Formula, Space group, System, Functional, Remark, Result
low-density a-InGaZnO4 model with ρ = 5.53 g·cm⁻³, -, "In atom (bonded to 4 O; 3.47 Å from the defect) at an O vacancy holding one H (charge +1; as H on metal; the missing O was bonded to 1 In, 1 Ga and 1 Zn; nearest metals Zn at 1.9 Å, In at 2.1 Å, Ga at 2.7 Å, Zn at 3.4 Å and Zn at 3.4 Å)", HSE06 on r2SCAN geometries, "such values missed their lab check, which had only other elements; a learned potential made the glass; includes a lasting rearrangement of the glass", quadrupole coupling C_Q of ¹¹⁵In 315 MHz
quartz (SiO2), #154, "oxygen vacancy neighboring substitutional fluorine on the oxygen site, charge +1, atom: F with 2 Si at 1.73 to 1.83 Å, part of the defect", HSE06 ΔSCF on r2SCAN geometries, "such values missed their lab check, which had only other elements", core-level F 1s binding-energy shift (relative to F on O's site at charge +1) -0.68 eV
a-HfO2 with a surface OH coverage of 6.7 per nm², -, "chlorotrimethylsilane adsorbed, 1.19 nm² surface unit cell", ωB97M-V//r2SCAN+rVV10, not checked against measurements; one patch of a glass that a learned potential made, molecular adsorption energy (negative if bound) -0.94 eV
bare Ru(0001), -, "C atom (bonded to O and 2 C, and to Ru of the surface; C-O 1.39 Å, C-C 1.47 to 1.52 Å, C-surface Ru 2.19 Å) of intact adsorbed hexafluoroacetylacetone (enol), coverage 0.99 per nm²", PBEsol ΔSCF on r2SCAN+rVV10 geometries, not checked against measurements, "core-level C 1s binding-energy shift (relative to C bonded to O and 2 C in gaseous Hhfac, 1.23, 1.43 and 1.54 Å from its heavy neighbours, after adding the adsorbate-free surface's work function) -3.80 eV"
5-layer stack of WSe2 in AbA BcB AbA BcB CaC stacking, -, "stacking written from the bottom layer up, anion sites capitalized", DFT-LDA, not checked against measurements, spacing between the facing atomic planes of layers 1 and 2 (from the bottom) 3.079 Å; spacing between the facing atomic planes of layers 2 and 3 (from the bottom) 3.088 Å; spacing between the facing atomic planes of layers 3 and 4 (from the bottom) 3.088 Å; spacing between the facing atomic planes of layers 4 and 5 (from the bottom) 3.079 Å
clean W(110) surface, -, "Mo(CO)6 adsorbed on a full inhibitor layer of aniline (bound by aniline → C6H6N* + ½ H2; 2.0 per nm²), 1.48 nm² supercell, gas pressure 10 Pa", transition-state theory on rev-vdW-DF2//r2SCAN+rVV10, not checked against measurements; with estimated vibrations, "log10 of the equilibrium fractional coverage by the intact molecule, ignoring reactions (250 °C) -10.6"
bond scission of adsorbed Ta(CH3)3Cl that gives Ta(CH3)2Cl* and CH3* on the Al-terminated (110) surface of Al3Ta, -, -, rev-vdW-DF2, this method puts whole depositions too far uphill, reaction energy (each species adsorbed separately) 0.20 eV
gas-phase OH⁺ formation via e⁻ + GeCl(OH)2 → GeCl(OH) + OH⁺ + 2e⁻, -, -, B2GP-PLYP-D3(BJ)//ωB97X-D3(BJ), not checked against measurements, thermochemical threshold energy at 0 K 15.02 eV
bare AlN(10-10), -, "In atom (in CH3In; bonded to C, and to 2 N of the surface) of reacted InMe3 (split into CH3In (on N) and 2 × CH3 (on Al)), coverage 1.08 per nm²", r2SCAN+rVV10, other products may be lower, bond length In-C 2.14 Å; shortest bond length In-N (to the surface) 2.20 Å; longest bond length In-N (to the surface) 2.22 Å; height above the adsorbate-free surface's top heavy atom 1.7 Å
amorphous oxide with a metal composition of In:Ga:Zn = 5:1:6, -, "O atom (bonded to 2 In and 2 Zn; 2.43 Å from the defect) at an O vacancy (charge +2; the missing O was bonded to 2 In and 2 Zn; nearest metals In at 2.2 Å, Zn at 2.2 Å, Zn at 2.2 Å, In at 2.3 Å and Zn at 3.6 Å)", HSE06 on r2SCAN geometries, "such values missed their lab check; a learned potential made the glass; includes a lasting rearrangement of the glass; the sign means little, as η is near 1", quadrupole coupling C_Q of ¹⁷O -2.67 MHz
(2×1) oxygen-covered Mo(110) surface (½ ML in threefold sites), -, "reaction Hf(NMe2)4 → HfC6H18N3* + C2H6N* (Hf(NMe2)4 = tetrakis(dimethylamido)hafnium), 1.12 nm² surface unit cell", RPBE//r2SCAN+rVV10, not checked against measurements, "reaction energy (from the separated reactants to the adsorbed products, with the surface annealed) 0.55 eV"
gas-phase dissociative ionization e⁻ + SnCl4(SMe2) → SnCl3(SMe2)⁺ + Cl + 2 e⁻, -, -, ωB97M-V//ωB97X-D3(BJ), not checked against measurements, thermochemical threshold energy at 0 K 10.12 eV